AlH2SI3 [P21], gap: G0W0; G0W0 from r²SCAN; computed least direct gap by G0W0, before the exciton 5.81 eV
HfTi3O8 [P-4m2], gap: G0W0; G0W0 from r²SCAN; computed least direct gap by G0W0, before the exciton 4.08 eV
NH4Na2Tl3Be2InAlF14 [P1]; G0W0 from r²SCAN; computed least direct gap by G0W0, before the exciton 6.64 eV
ordered Sr0.5Ca0.5O2 [C2], gap: G0W0; G0W0 from r²SCAN; computed least direct gap by G0W0, before the exciton 6.58 eV
Dy2ScAlO6 [P21/c], gap: G0W0; G0W0 from r²SCAN (remark: 4f levels left out); computed least direct gap by G0W0, before the exciton 7.49 eV
Rb2ErGaF6 [Fm-3m], gap: G0W0; G0W0 from r²SCAN (remark: 4f levels left out); computed least direct gap by G0W0, before the exciton 7.12 eV
KTlMoO4 [C2/m], gap: G0W0; G0W0 from r²SCAN; computed least direct gap by G0W0, before the exciton 5.96 eV
BaMg2WN4 [I-42m]; G0W0 from r²SCAN; computed least direct gap by G0W0, before the exciton 4.02 eV
RbZnCl3 [Cmcm], gap: G0W0; G0W0 from r²SCAN; computed least direct gap by G0W0, before the exciton 7.44 eV
Sc2Ge2O7 [P43212], gap: G0W0; G0W0 from r²SCAN; computed least direct gap by G0W0, before the exciton 6.73 eV
In2(PCl3)(PF6)2 [R3], gap: G0W0; G0W0 from r²SCAN; computed least direct gap by G0W0, before the exciton 7.74 eV
KSbO2 [Pbcm], gap: G0W0; G0W0 from r²SCAN; computed least direct gap by G0W0, before the exciton 4.69 eV
MgBr2·6H2O [C2/m], gap: G0W0; G0W0 from r²SCAN; computed least direct gap by G0W0, before the exciton 7.58 eV
GaAlH4S2BrCl5 [P1], gap: G0W0; G0W0 from r²SCAN; computed least direct gap by G0W0, before the exciton 7.00 eV
Rb7Na3Er4(IO3)F21 [R3], gap: G0W0; G0W0 from r²SCAN (remark: 4f levels left out); computed least direct gap by G0W0, before the exciton 8.50 eV
(C2H6)(CH4)(HCl)2(PCl2F) [P-1]; G0W0 from r²SCAN; computed least direct gap by G0W0, before the exciton 8.35 eV